crystal; functional; remark; lg(k_fwd/s⁻¹) at 200 °C; lg(k_fwd/s⁻¹) at 300 °C; lg(k_fwd/s⁻¹) at 400 °C
the reaction Ir(cyclo[CCH2CH2CHCHCH2CH2CH])(Cp)* → Ir(Cp)* + cyclo[CCH2CH2CHCHCH2CH2CH]* on Ir(111); harmonic transition-state theory on optB88-vdW//rev-vdW-DF2; "the same calculation in rev-vdW-DF2 missed its lab check on barriers; an adsorbate's ring lies on the surface, and has nearly left its metal; no saddle was found on the path"; 0.5; 3.0; 4.8